HSE06 on r2SCAN geometries run on Al2O3 (space group R-3c), cleavage through a sheet of Ca on Al sites in the (01-12) plane, corundum-type structure, 2.05 Ca per nm² or 1 per 2 primitive cells of the plane, neutral cell, cut between atomic planes 1.35 Å apart, with O outermost on both sides (remark: not checked against measurements; may depend on the slab's thickness) finished: change in the relaxed work of separation per Ca atom (its segregation energy from the crystal to the new surface, negative if it embrittles) = -3.06 eV, relative change in the relaxed work of separation (from the pure crystal's) = -27.6 %, relaxed work of separation (both faces together) = 2.63 J/m²
DFT (r2SCAN) run on molybdenum (space group Im-3m), cleavage fracture on a (100) plane decorated with Ca_Mo substitutional defects, 2.52 Ca atoms/nm² (1 per 4 primitive surface cells), charge-neutral supercell, cleaved between atomic layers 1.58 Å apart (remark: this method missed its lab check; r2SCAN probably overstates the clean faces' magnetism) finished: change in the relaxed work of separation per Ca atom (its segregation energy from the crystal to the new surface, negative if it embrittles) = -4.58 eV, relative change in the relaxed work of separation (from the pure crystal's) = -27.1 %